Computed values

Task: estimate the HSE06 (partly with r2SCAN force constants) + T-matrix and Boltzmann transport result for a $\mathrm{As_{Zn}}$ center in rhombohedral IGZO (ZnInGaO$_{4}$) [R3m] (ordered cell, defect charge +3, defect density 1e20 cm⁻³, scattering by free carriers not included) (remark: the same calculation in r2SCAN missed its lab check on dopants that give free carriers; the defect's scattering is probably a little low; the real, disordered material conducts heat much less well).
Answer: in-plane (⊥ c) lattice thermal conductivity at room temperature 19.1 W/m·K and c-axis lattice thermal conductivity κ$_{L}$ at room temperature 13.4 W/m·K

Task: estimate the PBEsol (partly with r2SCAN force constants) + T-matrix and Boltzmann transport result for a $\mathrm{Nb_{Ga}}$ center in zinc blende gallium monoarsenide (neutral defect with 2 unpaired electrons) (remark: the same calculation in r2SCAN missed its lab check; leaves out scattering by the defect's spin or reorientation; from a small supercell, whose images affect the defect strongly).
Answer: lattice contribution to the thermal conductivity at room temperature with 1 × 10¹⁷ defects per cm³ 35.9 W/m·K, 300 K lattice thermal conductivity at a defect density of 1E18 cm-3 35.7 W/m·K, 300 K lattice thermal conductivity at a defect density of 1E19 cm-3 33.7 W/m·K, κ$_{L}$ at room temperature with 1 × 10²⁰ defects/cm³ 25.1 W/m·K and κ$_{L}$ at room temperature with 1 × 10²¹ defects/cm³ 12.5 W/m·K

Task: estimate the r2SCAN + T-matrix and Boltzmann transport result for a $\mathrm{Ca_{Si}}$ center in 4H-carborundum (4H polytype, quasi-cubic Si site, q = +1, spin moment 3 μ$_{B}$, without phonon-carrier scattering, isotropic average) (remark: this method missed its lab check on dopants that give free carriers; the defect's scattering is probably a little low; leaves out scattering by the defect's spin or reorientation).
Answer: lattice contribution to the thermal conductivity at room temperature with 1 × 10¹⁷ defects per cm³ 424 W/m·K, 300 K lattice thermal conductivity at a defect density of 1E18 cm-3 395 W/m·K, 300 K lattice thermal conductivity at a defect density of 1E19 cm-3 305 W/m·K and κ$_{L}$ at room temperature with 1 × 10²⁰ defects/cm³ 156 W/m·K

Q: What does r2SCAN + T-matrix and Boltzmann transport give for a $\mathrm{Pd_{Ge}}$ center in diamond-cubic germanium [Fd$\bar{3}$m] (electrically neutral, 1x10^20 defects/cc) (remark: this method missed its lab check; the change in the bonds probably reaches beyond the atoms calculated; rough, as its electronic state depends on the k-points; rough, as an atom is too loosely held to be harmonic; rough, as its distortion may be an artifact of one k-point)?
A: The phonon thermal conductivity k$_{ph}$ at room temperature for a Casimir length of 20 nm is 6.11 W/m·K, the phonon thermal conductivity k$_{ph}$ at room temperature for a Casimir length of 100 nm is 10.7 W/m·K and the phonon thermal conductivity k$_{ph}$ at room temperature for a Casimir length of 1000 nm is 14.2 W/m·K.